Calculated properties

G0W0@ωB97X-D3(BJ)//ωB97X-D3(BJ) predicts that gaseous ZnMe(dmae) (name: (2-dimethylaminoethoxo)(methyl)zinc) (remark: not checked against measurements) has a binding energy of occupied level 14, counted from the highest, with levels of like energy grouped of 16.5 eV, a binding energy of occupied level 15, counted from the highest, with levels of like energy grouped of 17.0 eV, a binding energy of occupied level 16, counted from the highest, with levels of like energy grouped of 17.1 eV, a binding energy of occupied level 17, counted from the highest, with levels of like energy grouped of 19.4 eV, a binding energy of occupied level 18, counted from the highest, with levels of like energy grouped of 21.2 eV and a binding energy of occupied level 19, counted from the highest, with levels of like energy grouped of 21.3 eV.